Calculated properties

- CdKF2Br (P4/mmm): rSCAN enthalpy of formation -2.22 eV per atom
- Ti2CoIr2CuGa2 (P-4m2): r2SCAN volume 13.8 Å^3/atom
- intermetallic MoPt3Al2 (P4/mmm): PBEsol enthalpy of formation -0.72 eV per atom
- AgAu5Sn2 (I4/mmm): PBEsol average DOS within approximately ±0.2 eV of the Fermi level 0.352 states/eV per atom